Computed values

N_O near the a-Al$_2$O$_3$/a-InGa$_3$Zn$_2$O$_8$ interface (0.2 Å from interface 1 in a-InGa$_3$Zn$_2$O$_8$, coordinated by 1 Al, 1 Ga and 1 Zn) was studied in HSE (remark: one site in one model; shallow levels aren't counted; a nearby site is lower; a lower state of another sort isn't counted; includes a wider rearrangement of the stack; a more oxidized form may be more stable; its depth differs with its charge), where its stable charge with the Fermi level at the VBM of amorphous InGa3Zn2O8 equals 5 e and its stable charge with the Fermi level at the CBM of amorphous InGa3Zn2O8 equals -1 e.